DFT results

stepped Si(001)-(2×1) with nonrebonded SB steps, H-terminated except at the reaction site, reaction PH3(g) → PH2* + H* (dissociative adsorption) at two neighbouring atoms of a step's edge (bare Si and bare Si), A = 4.73 nm² per surface cell
functional: r2SCAN+rVV10
remark: this method missed its lab check on barriers; a spin crossing wasn't calculated
surface reaction barrier from the adsorbed reactant, E_act: 0.11 eV
apparent barrier referenced to separated reactants: -0.83 eV
reverse barrier: 1.62 eV